Computed values

According to r²SCAN, the (112̄0) facet of Cd3 Mg2 S5 (R3̄m) (film thickness 3.8 Å) has a surface energy per unit area of 0.61 J m⁻². At the PET-OMat-S+D3(BJ) (machine-learned potential) level, the (010) facet of Ga1 In1 S2 Se1 (Cm) (film thickness 7.6 Å) shows a surface energy per unit area of 0.44 J m⁻².